- Ba2 La1 Nb1 O6 (Fm3̄m, no. 225): PBE (remark: without LO-TO splitting) highest-frequency Γ mode without LO–TO splitting 768 cm^-1
- ordered Sc₀.₂₅In₀.₇₅N (Pm3̄m, no. 221), -1.5% equibiaxial strain in (001): PBE (remark: without LO-TO splitting) highest-frequency Γ mode without LO–TO splitting 505 cm^-1
- Mg1 S2 Sr1 (P4/mmm, no. 123): AM05 (remark: without LO-TO splitting) highest-frequency Γ mode without LO–TO splitting 300 cm^-1
- Ba3 N1 P1 (Pm3̄m, no. 221): MACE-MPA-0 (machine-learned potential) (remark: without LO-TO splitting) highest-frequency Γ mode without LO–TO splitting 96 cm^-1
- Bi2OSBr2 (P-4m2): r2SCAN+D4 (remark: without LO-TO splitting) highest-frequency Γ mode without LO–TO splitting 359 cm^-1
- Al3 Cu2 Ni1 (P4/mmm, no. 123): PET-OMat-S (machine-learned potential) (remark: without LO-TO splitting) highest-frequency Γ mode without LO–TO splitting 348 cm^-1
- Ge5 Si1 (P3m1, no. 156), at 0.5 GPa: PBE (remark: without LO-TO splitting) highest-frequency Γ mode without LO–TO splitting 381 cm^-1
- dipalladium silicide (Pd₂Si) (Fm3̄m, no. 225), +1% equibiaxial strain in (001): PBEsol (remark: without LO-TO splitting) highest-frequency Γ mode without LO–TO splitting 327 cm^-1
- InGaPSb (Pmm2): PBEsol (remark: without LO-TO splitting) highest-frequency Γ mode without LO–TO splitting 305 cm^-1
- MgAu2C2 (P-3m1): PET-OMat-S (machine-learned potential) (remark: without LO-TO splitting) highest-frequency Γ mode without LO–TO splitting 307 cm^-1
- C1 N2 V1 Zr2 (P3m1, no. 156): PET-OMat-S (machine-learned potential) (remark: without LO-TO splitting) highest-frequency Γ mode without LO–TO splitting 596 cm^-1
- elemental silicon-XII: GFN1-xTB (tight binding) (remark: without LO-TO splitting) highest-frequency Γ mode without LO–TO splitting 411 cm^-1 [observed: Si (Fd-3m): highest zone-centre phonon 523 cm⁻¹ (298 K, Raman scattering)]